[PBEsol ΔSCF on r2SCAN+rVV10 geometries] clean (001)-oriented monoclinic HfO₂ surface, surface Hf atom (bonded to 5 O, and to Cl of the adsorbate; 1.2 Å below the adsorbate-free surface's top heavy atom; one of 2 alike) beside reacted AlCl3 (split into AlCl2 (on Hf and O) and Cl (on Hf)), adsorbate coverage of 0.95 per nm² (remark: its lab check passed, but had no case like this; the surface is metastable, as it has a lower form; other products may be lower; less sure for a transition metal in a compound): hafnium 4f7/2 core-electron binding energy shift (ΔCEBE) from the same level in the substrate = 0.10 eV